DFT results

Compound & Case & Method & Remark & Rh-C distance in the transition state (breaking bond) [Å] & Magnitude of the transition state's imaginary frequency (rigid slab) [cm-1] & Net Bader charge on the adsorbate in the transition state [e] & Zero-point correction to the forward barrier [eV] \\
\hline
reaction Rh(EtCp)(chd)* → Rh(EtCp)* + chd* on Rh(211) precovered with 7.9 O per nm² & 1.78 nm² cell, chd: 1,3-cyclohexadiene & rev-vdW-DF2 & the layer rearranges into a higher form than its reference, and a lower one may exist & 2.37 & 71 & 0.53 & 0.01 \\